Calculations on KYbPS4 (Pnma) with r2SCAN+rVV10 yield a ⟨V_Bader⟩(K) of 21.7 Å^3, a ⟨V_Bader⟩(Yb) of 16.1 Å^3, a ⟨V_Bader⟩(P) of 9.9 Å^3 and a ⟨V_Bader⟩(S) of 30.0 Å^3.
Calculations on La2CoAl8 (#123) with r2SCAN yield a ⟨V_Bader⟩(La) of 21.8 Å^3, a ⟨V_Bader⟩(Co) of 28.2 Å^3 and a ⟨V_Bader⟩(Al) of 18.1 Å^3.
With r2SCAN+U, we obtain for CoPdP2O7 (C2) a ⟨V_Bader⟩(Co) of 9.8 Å^3, a ⟨V_Bader⟩(Pd) of 16.3 Å^3, a ⟨V_Bader⟩(P) of 2.8 Å^3 and a ⟨V_Bader⟩(O) of 13.7 Å^3.
Calculations on Ba7GeN6 (#60) with r2SCAN yield a ⟨V_Bader⟩(Ba) of 26.2 Å^3, a ⟨V_Bader⟩(Ge) of 10.1 Å^3 and a ⟨V_Bader⟩(N) of 19.1 Å^3.